Computed values

| formula | system | functional | remark | activation barrier (from the adsorbed state) [eV] | overall barrier (largest rise from any state to a later one, desorption included) [eV] |
|---|---|---|---|---|---|
| α-cristobalite SiO2(101) with 4.9 single silanols per nm² | etch step (*O)3Si(CH3) + Cl(g) → (*O)3Si(CH2•) + HCl(g) (Cl• taking H), 1.63 nm² cell | HSE06-D3(BJ)//r²SCAN+rVV10 with a ωB97M-V cluster correction | r2SCAN+rVV10 missed its lab check on barriers; semilocal DFT tends to lower or remove radicals' barriers | 0.06 | 0.26 |